gas-phase reaction [ZnCl(SMe)]2 → 2 ZnCl(SMe) by a collision-limit estimate on ωB97M(2)//PBE0-D3(BJ) (remark: not checked against measurements) => maximum possible log10 k∞ at 200 °C, k∞ in s⁻¹ 4.5, maximum possible log10 k∞ at 300 °C, k∞ in s⁻¹ 7.1, maximum possible log10 k∞ at 400 °C, k∞ in s⁻¹ 8.9
amorphous HfO₂ with 6.7×10¹⁴ OH/cm², reaction C3H9OSi* + H2O → C3H10OSi + OH* at a full inhibitor layer of chlorotrimethylsilane (bound by SiMe3Cl + H* → SiC3H9* + HCl; 2.5 per nm²), 1.19 nm² cell, gas at 10 Pa by transition-state theory on HSE06-D3(BJ)//r²SCAN+rVV10 (remark: r2SCAN+rVV10 missed its lab check on layers' densities and losses; one patch of a glass that a learned potential made) => log10(r_net / s⁻¹) per site at 150 °C, competing reactions neglected -1.7, log10(r_net / s⁻¹) per site at 250 °C, competing reactions neglected -1.3, log10(r_net / s⁻¹) per site at 350 °C, competing reactions neglected -1.0, log10(r_net / s⁻¹) per site at 450 °C, competing reactions neglected -0.8
gas-phase reaction SeH(nPr) → SeH + nPr by ωB97M-V//PBE0-D3(BJ) => BDE_298 258.0 kJ mol⁻¹, G(products) − G(reactants) at 298 K and 1 bar 211 kJ mol⁻¹, G(products) − G(reactants) at 500 K and 1 bar 179 kJ mol⁻¹, G(products) − G(reactants) at 700 K and 1 bar 147 kJ mol⁻¹
low-density amorphous InGaZnO₄ (4.75 g/cm³), Zn atom (bonded to 4 O at 1.89 to 2.08 Å), defect-free, quenched sample 7 by HSE06 on r²SCAN geometries (remark: such values missed their lab check; a learned potential made the glass) => ⁶⁷Zn quadrupolar coupling constant C_Q 24.7 MHz
bare Mo(110), reaction [C4H9S]* + Mo(NMe2)4 → NMe2* + [C4H9S]Mo(NMe2)3 (Mo(NMe2)4 = tetrakis(dimethylamido)molybdenum) at a full inhibitor layer of butanethiol (bound by BuSH → C4H9S* + ½ H2; 5.9 per nm²), less one molecule per cell,, 1.54 nm² cell, gas at 10 Pa by transition-state theory on optB88-vdW//r²SCAN+rVV10 (remark: not checked against measurements; from a constrained structure, not a true saddle; its electronic state is in doubt; with estimated vibrations) => log10(k/s⁻¹) from the adsorbed state at 250 °C -55.6
clean (110)-oriented RuAl surface, surface Ru atom (bonded to 6 Al and 4 Ru, and to 2 Cl of the adsorbate; 0.1 Å above the adsorbate-free surface's top heavy atom) beside reacted Si2Cl6 (split into Cl3Si2 (on Ru) and 3 × Cl (on Al and Ru)), coverage 1.00 per nm² by PBEsol ΔSCF on r²SCAN+rVV10 geometries (remark: its lab check passed, but had no case like this; other products may be lower) => Ru 3d5/2 CLS relative to the substrate component 0.30 eV
Ge–Si bond cleavage in GeH(SiH₃)₂-SiH₃ (a cluster model of SiGe) by OH⁻ in aqueous solution, 3 further explicit waters, etchant at 1 mol/L, direct path with no adduct by ωB97M-V/SMD//B3LYP-D4 (remark: this method missed its lab check; no saddle was found, so a constrained structure stands in for it) => electronic energy of the first transition state relative to the separated reactants (Ge-O forms and Ge-Si breaks) 65.4 kJ/mol
asymmetric 43.2° grain boundary (5 -8 4)/(-10 -2 1) (Σ35) in bcc W by DFT (r2SCAN) (remark: not checked against measurements) => grain-boundary energy γGB 2.64 J/m^2
aqueous GeF₃-OSiH₃ + HCl reaction (Ge–O cleavage, SiGe oxide cluster model), 3 further explicit waters, etchant at 1 mol/L, its parts already together, associative path by ωB97M-V/SMD//B3LYP-D4 (remark: this method missed its lab check; in ωB97M-V/SMD it lies below a neighboring minimum, so is no barrier from that side) => G(TS3, H transfer) − G(isolated reactants) at 25 °C -42.6 kJ mol⁻¹, G(TS4) − G(separated reactants) for H transfer at 25 °C -26.7 kJ mol⁻¹
amorphous Ga-Zn oxide (Ga:Zn = 1:1), O atom (bonded to 1 Ga and 3 Zn at 1.87 to 2.12 Å), defect-free, quenched sample 1 by HSE06 on r²SCAN geometries (remark: such values missed their lab check; a learned potential made the glass) => ¹⁷O quadrupolar coupling constant C_Q 2.38 MHz
intermediate in the aqueous cleavage of the Ta-N bond of TaO(OH)2-NHTaO(OH)2 (a cluster model of the oxidised surface of a nitride of Ta) by F⁻, 3 further explicit waters, etchant at 1 mol/L, a path on which the metal first binds the new group; at this point: with the bond whole and a new group other than water on the metal by ωB97M-V/SMD//B3LYP-D4 => WBI of the Ta–N bond to the leaving group 0.45, IAO atomic charge at the Ta centre 1.98 e, net atomic charge of the leaving N from IAO population analysis -0.95 e, new-bond Ta–F Wiberg index 0.58
4H-SiC (P63mc), interstitial H next to interstitial H, 4H polytype, charge -1, spin 1/2, about C1 symmetry, nucleus: Si with 4 C at 1.89 to 1.90 Å and 1 H at 1.90 Å, 1.9 Å from the atom with the most spin by r²SCAN on HSE06 geometries (remark: this charge is never the stable one; the isotropic part lacks core polarization) => Si-29 contact hyperfine constant -46.2 MHz, anisotropic ²⁹Si hyperfine constant b (A∥ = a + 2b) 1.41 MHz
AlN(0001), with NH2 on three in four of the top Al atoms and NH3 on the rest, reaction N-H* + Mo(NtBu)2(NMe2)2 → N-Mo(NtBu)(NHtBu)(NMe2)2* (Mo(NtBu)2(NMe2)2 = bis(tert-butylimido)bis(dimethylamido)molybdenum), 1.00 nm² cell, gas at 10 Pa by transition-state theory on rev-vdW-DF2//r²SCAN+rVV10 (remark: this method missed its lab check on sticking probabilities; a lower path may exist; crowded by its periodic images; the polar slab has an unscreened field; the product can fall back, so it assumes a further step that takes 1 s; the saddle may be that of another motion; with estimated vibrations) => log10(r_net / s⁻¹) per site at 150 °C, competing reactions neglected -29.1, log10(r_net / s⁻¹) per site at 250 °C, competing reactions neglected -27.2, log10(r_net / s⁻¹) per site at 350 °C, competing reactions neglected -25.9, log10(r_net / s⁻¹) per site at 450 °C, competing reactions neglected -25.0
ionization equilibrium [Ge(C₄H₄O₆)(OH)₂(H₂O)] + H₂O ⇌ H⁺ + [Ge(C₄H₄O₆)(OH)₃(H₂O)]⁻ in water, ligand, in any protonation state: L-tartrate by ωB97M-V/C-PCM//B3LYP-D4 with no outer waters and a literature proton hydration energy (remark: the same calculation in ωB97M-V/SMD missed its lab check) => pK_a at 25 °C -1.8
ZnO, Nb atom occupying a Zn lattice site, charge +3, atom: O with 1 Nb at 1.89 Å and 3 Zn at 2.09 to 2.22 Å, 1.9 Å from the defect by HSE06 ΔSCF on r²SCAN geometries (remark: such values missed their lab check) => O 1s core-level shift relative to the perfect crystal 2.25 eV
amorphous In-Ga-Zn oxide (In:Ga:Zn = 1:2:1), O atom (neighbours Ga at 1.92 Å (which has 4 O), Zn at 1.99 Å (4 O), Ga at 2.06 Å (3 O), In at 2.39 Å (6 O); 3.6 Å from the defect) at an O vacancy (charge 0; the missing O was bonded to 3 Ga; nearest metals Ga at 1.6 Å, Ga at 1.8 Å, Ga at 2.4 Å, Zn at 2.7 Å and Ga at 3.5 Å) by HSE06 ΔSCF on r²SCAN geometries (remark: not checked against measurements; a learned potential made the glass) => EB(O 1s) − ⟨EB(O 1s, defect-free film)⟩ 0.59 eV